Calculated properties

DFT-r2SCAN run on yttrium interstitial in amorphous Zr2Al2O7, charge +3, mean over cells' lowest sites (remark: this method missed its lab check; a learned potential made the glass) finished: shortest interatomic distance from Y = 2.17 Å